{"formula": "amorphous InGaZnO4 (cooled at 270 K/ps)", "case": "O atom (bonded to 1 In and 3 Ga; 3.99 Å from the defect) at interstitial H (charge -1; as H on metal; nearest metals Ga at 1.7 Å, In at 2.3 Å, Ga at 2.5 Å, Ga at 2.6 Å and Zn at 3.1 Å)", "xc": "HSE06 on r²SCAN geometries", "remark": "such values missed their lab check; a learned potential made the glass; usually not the lowest form at this charge", "nuclear quadrupole coupling constant C_Q of ¹⁷O [MHz]": -1.35}